First-principles data

KBiO₂ (C2/c, No. 15), (010) surface plane by DFT-r2SCAN → surface formation energy 0.2 J m-2
pyrochlore Gd₂Sn₂O₇, (111) surface plane by DFT-r2SCAN (remark: may be polar) → surface formation energy 1.7 J m-2
RePd (P4/mmm, No. 123), (001) surface plane by DFT-r2SCAN → surface formation energy 2.2 J m-2
CaWO4 (I41/a), (112) surface by DFT-r2SCAN → surface formation energy 0.7 J m-2
CaTiO₃ (R3̄c, No. 167), (112̄0) surface plane by DFT-r2SCAN → surface formation energy 1.2 J m-2
Hf₂Ti₂C₃ (C2/m, No. 12), (311̄) surface plane by DFT-r2SCAN → surface formation energy 2.0 J m-2
cation-ordered wurtzite Zn₃WN₄, (010) surface plane by DFT-r2SCAN → surface formation energy 1.0 J m-2
TbNiIn2 (Cmcm), (041) surface, no spin by r²SCAN+rVV10 → surface formation energy 1.4 J m-2
LiSrSb (Pnma, No. 62), (210) surface plane by DFT-r2SCAN → surface formation energy 0.6 J m-2
MgHgSnSiP₄ (I4̄, No. 82), (211) surface plane by DFT-r2SCAN → surface formation energy 0.8 J m-2
CsBeCl₃ (R3m, No. 160), (011̄5) surface plane by r²SCAN+rVV10 → surface formation energy 0.2 J m-2
Mg5Pd6Ag4Si16 (F-43m), (311) surface by DFT-r2SCAN → surface formation energy 0.9 J m-2
MgBeSn2As4 (I-4), (101) surface by r²SCAN+rVV10 → surface formation energy 0.8 J m-2
LiCuZrTe₃ (C2/m, No. 12), (001) surface plane by DFT-r2SCAN → surface formation energy 0.1 J m-2
BaLaGaO₄ (Cmc2₁, No. 36), (130) surface plane by DFT-r2SCAN → surface formation energy 0.9 J m-2
Mn₂Co₃Si (Cmmm, No. 65), (010) surface plane by DFT-r2SCAN → surface formation energy 2.0 J m-2
In₂MoO₆ (P4₂/mnm, No. 136), (100) surface plane by DFT-r2SCAN → surface formation energy 0.9 J m-2
BaPdSn₃ (I4mm, No. 107), (101) surface plane by DFT-r2SCAN → surface formation energy 0.7 J m-2
RuNbO₄ (I4₁md, No. 109), (310) surface plane by DFT-r2SCAN → surface formation energy 1.4 J m-2
Sm2Ti2O7 (Fd-3m), (111) surface by DFT-r2SCAN (remark: may be polar) → surface formation energy 1.4 J m-2
Bi₂OF₄ (C2/c, No. 15), (110) surface plane by DFT-r2SCAN → surface formation energy 0.3 J m-2
HgCdO₂ (C2/m, No. 12), (010) surface plane by r²SCAN+rVV10 → surface formation energy 1.0 J m-2
CaCdSi₂P₄ (I4̄, No. 82), (110) surface plane by DFT-r2SCAN → surface formation energy 0.7 J m-2
Ag₄(SeO₄)Te (P2₁3, No. 198), (210) surface plane by DFT-r2SCAN → surface formation energy 0.4 J m-2